DFT results

formula; symmetry; system; functional; remark; gallium-69 contact hyperfine constant [MHz]; dipolar hyperfine coupling T(⁶⁹Ga) (A∥ = A_iso + 2T) [MHz]
monoclinic gallium sesquioxide; -; Mn_Ga, charge +1, spin 3/2, on the Ga site with 6 O at a mean 2.00 Å, about Cs symmetry, nucleus: Ga with 4 O at 1.82 to 1.89 Å, 3.31 Å from the atom with the most spin; r2SCAN on HSE06 geometries; "the isotropic part lacks core polarization; in a test radical the isotropic part was over 25% off the all-electron value"; 8.07; 0.91
InGaZnO4 (indium gallium zinc oxide); P2/m, No. 10; V_Zn, Ga and Zn ordered in rows, charge -1, spin 1/2, about Cs symmetry, nucleus: Ga with 5 O at 1.85 to 2.18 Å, 4.46 Å from the atom with the most spin, mean of 2 alike; PBEsol on HSE06 geometries; "this charge is never the stable one; the isotropic part lacks core polarization"; -7.30; 0.30
GaN (gallium mononitride); -; V_Ga, charge -1, spin 1, about Cs symmetry, nucleus: Ga with 4 N at 1.86 to 1.99 Å, 3.32 Å from the atom with the most spin, mean of 2 alike; r2SCAN on HSE06 geometries; "the isotropic part lacks core polarization; in a test radical the isotropic part was over 25% off the all-electron value"; -8.81; -0.23